- wurtzite Al0.67Sc0.33N with Ca on 8.33% of the cation sites and O on 8.33% of the anion sites, stress-free, one quasi-random Al28Sc16Ca4N44O4 cell: LDA (remark: the same calculation in r2SCAN+rVV10 missed its lab check) piezoelectric coupling coefficient kt^2 24.9 %
- w-GaN:Gd with Gd at 33.3% of cation sites, (0001) film at -1% biaxial strain, one quasi-random Ga32Gd16N48 cell: LDA (remark: not checked against measurements) piezoelectric coupling coefficient kt^2 6.0 %
- (Li, B)-codoped w-ZnO with Li on 4.17% and B on 4.17% of cation sites, stress-free, one quasi-random Zn44Li2B2O48 cell: LDA (remark: not checked against measurements) piezoelectric coupling coefficient kt^2 7.1 %
- w-GaN:La with La at 16.7% of cation sites, (0001) film at +3% biaxial strain, one quasi-random Ga40La8N48 cell: LDA (remark: not checked against measurements) piezoelectric coupling coefficient kt^2 5.1 %
- wurtzite GaN with Lu on 16.7% of the cation sites, (0001) film at -1% biaxial strain, one quasi-random Ga40Lu8N48 cell: r2SCAN+rVV10 (remark: not checked against measurements) piezoelectric coupling coefficient kt^2 3.2 %
- (Ca, Ti)-codoped w-GaN with Ca on 8.33% and Ti on 8.33% of cation sites, stress-free, one quasi-random Ga40Ca4Ti4N48 cell: r2SCAN+rVV10 (remark: not checked against measurements) piezoelectric coupling coefficient kt^2 3.6 %
- (Na, Ga)-codoped w-ZnO with Na on 8.33% and Ga on 8.33% of cation sites, stress-free, one quasi-random Zn40Na4Ga4O48 cell: HSE06 (remark: not checked against measurements) piezoelectric coupling coefficient kt^2 7.8 %
- wurtzite GaN with B on 16.7% of the cation sites, (0001) film at +1% biaxial strain, one quasi-random Ga40B8N48 cell: PBEsol (remark: not checked against measurements; linear only in small fields; linear only in small strains; functionals disagree widely) piezoelectric coupling coefficient kt^2 0.1 %
- (Ca, Ta)-codoped w-GaN with Ca on 25% and Ta on 12.5% of cation sites, stress-free, one quasi-random Ga30Ca12Ta6N48 cell: r2SCAN (remark: not checked against measurements; functionals disagree widely) piezoelectric coupling coefficient kt^2 0.0 %
- wurtzite GaN with Sc on 16.7% of the cation sites, (0001) film at +3% biaxial strain, one quasi-random Ga40Sc8N48 cell: r2SCAN (remark: not checked against measurements) piezoelectric coupling coefficient kt^2 10.4 %
- (Zn, Si)-codoped w-GaN with Zn on 4.17% and Si on 4.17% of cation sites, stress-free, one quasi-random Ga44Zn2Si2N48 cell: LDA (remark: not checked against measurements) piezoelectric coupling coefficient kt^2 1.7 %
- (Ca, Zr)-codoped w-AlN with Ca on 8.33% and Zr on 8.33% of cation sites, (0001) film at -3% biaxial strain, one quasi-random Al40Ca4Zr4N48 cell: PBEsol (remark: the same calculation in r2SCAN+rVV10 missed its lab check) piezoelectric coupling coefficient kt^2 3.6 %
- wurtzite GaN with Be on 2.08% of the cation sites and O on 2.08% of the anion sites, stress-free, one quasi-random Ga47BeN47O cell: HSE06 (remark: not checked against measurements) piezoelectric coupling coefficient kt^2 1.7 %
- wurtzite AlN with Zn on 16.7% of the cation sites and Hf on 16.7% of the cation sites, (0001) film at 0% biaxial strain, one quasi-random Al32Zn8Hf8N48 cell: PBEsol (remark: the same calculation in r2SCAN+rVV10 missed its lab check) piezoelectric coupling coefficient kt^2 14.1 %
- La-doped wurtzite ZnO with La on 4.17% of cation sites and charge-compensating vacancies on 2.08% of cation sites, stress-free, one quasi-random Zn45La2O48 cell: r2SCAN+rVV10 (remark: not checked against measurements) piezoelectric coupling coefficient kt^2 10.1 %
- w-GaN:Y with Y at 33.3% of cation sites, (0001) film at +3% biaxial strain, one quasi-random Ga32Y16N48 cell: r2SCAN+rVV10 (remark: not checked against measurements) piezoelectric coupling coefficient kt^2 14.3 %
- B4 Al0.67Sc0.33N with 2.08% P occupancy of the anion site, stress-free, one quasi-random Al32Sc16PN47 cell: HSE06 (remark: the same calculation in r2SCAN+rVV10 missed its lab check) piezoelectric coupling coefficient kt^2 19.5 %
- (Be, Ti)-codoped w-GaN with Be on 12.5% and Ti on 12.5% of cation sites, stress-free, one quasi-random Ga36Be6Ti6N48 cell: LDA (remark: not checked against measurements) piezoelectric coupling coefficient kt^2 3.5 %
- w-Al0.75Sc0.25N:La with La at 8.33% of cation sites, (0001) film at +2% biaxial strain, one quasi-random Al32Sc12La4N48 cell: r2SCAN+rVV10 (remark: this method missed its lab check) piezoelectric coupling coefficient kt^2 21.2 %
- Zr-doped wurtzite GaN with Zr on 6.25% of cation sites and charge-compensating vacancies on 2.08% of cation sites, stress-free, one quasi-random Ga44Zr3N48 cell: HSE06 (remark: not checked against measurements) piezoelectric coupling coefficient kt^2 2.3 %
- w-GaN:La with La at 25% of cation sites, stress-free, one quasi-random Ga36La12N48 cell: HSE06 (remark: not checked against measurements) piezoelectric coupling coefficient kt^2 2.5 %
- AlN (wurtzite), Sc content 25% of all cation sites, Sc in alternate (0001) layers only, stress-free, Al36Sc12N48 cell: LDA (remark: the same calculation in r2SCAN+rVV10 missed its lab check) piezoelectric coupling coefficient kt^2 14.2 %
- Hf-doped wurtzite Al0.75Sc0.25N with Hf on 6.25% of cation sites and charge-compensating vacancies on 2.08% of cation sites, (0001) film at +2% biaxial strain, one quasi-random Al32Sc12Hf3N48 cell: PBEsol (remark: the same calculation in r2SCAN+rVV10 missed its lab check; functionals disagree widely) piezoelectric coupling coefficient kt^2 44.1 %
- wurtzite GaN with Y on 16.7% of the cation sites, (0001) film at -1% biaxial strain, one quasi-random Ga40Y8N48 cell: LDA (remark: not checked against measurements) piezoelectric coupling coefficient kt^2 4.0 %